Computed values

| Crystal | Space group | Case | Theory | Remark | Result |
|---|---|---|---|---|---|
| VNb2TaO8 (vanadium niobium tantalum oxide) | Imm2 | (010) surface, 6.8 Å film | DFT-PBEsol | not the ground state | calculated band gap 0.00 eV |
| SrNiCu2 intermetallic | R-3m | (11-20) surface, 8.2 Å film | DFT-r2SCAN | - | density of states within about 0.2 eV of the Fermi level 0.502 states/eV per atom |
| Zr5Si3N | P63/mcm | Sb at the Si position (Sb_Si), 1 in 12 | v2-sregTM | - | density of states within about 0.4 eV of the Fermi level 0.427 states/eV per atom |
| TiB2 (titanium boride) | P-3m1 | Mn at the Ti position (Mn_Ti), 1 in 18 | DFT-PBEsol | - | substitution energy 3.12 eV |
| Na2AuSn3 intermetallic | P63/mmc | neutral Au antisite on the Na site (Au_Na) (6-fold site), 24-atom cell, from the pure elements | r2SCAN+SOC | doubtful: it includes the strain energy of another functional's geometry | defect formation energy 1.63 eV |
| Cd5Zn2Se3Te4 | P1 | Mg at the Cd position (Mg_Cd) (site 5 of 5), 1 in 10 | DFT-r2SCAN | - | lattice constant a 4.400 Å; lattice constant b 9.846 Å; lattice constant c 10.82 Å; mean distance from the doped site to its 4 nearest neighbours 2.683 Å; change in volume per atom -0.457 % |
| Ti2AgAl3 intermetallic | P3m1 | - | PET-OMat-S (machine-learned potential) | - | shear modulus (Hill average) 32.00 GPa; Young's modulus (Hill average) 86.00 GPa; elastic constant C11 132.7 GPa; elastic constant C12 77.87 GPa; elastic constant C13 51.07 GPa; elastic constant C33 204.9 GPa |
| Mg2Zn3SSe4 | Cm | (010) surface, 4.0 Å film | DFT-HSE06 | - | calculated band gap 3.78 eV |
| TiNb4Ge3 | I4/mcm | (101) surface, 11.2 Å film | MS1 | - | density of states within about 0.2 eV of the Fermi level 0.631 states/eV per atom |
| Cu2ZnCl4 (copper zinc chloride) | I-42m | (101) surface, 14.2 Å film | SOGGA | doubtful: it includes the strain energy of another functional's geometry | surface energy 0.09 J/m2 |
| Sc3Sb2S | P-3m1 | (11-20) surface, 7.8 Å film | DFT-r2SCAN | - | calculated band gap 0.00 eV |
| CsI2Br | Pnma | (001) surface, 14.5 Å film | DFT-PBEsol | - | electron affinity 4.03 eV |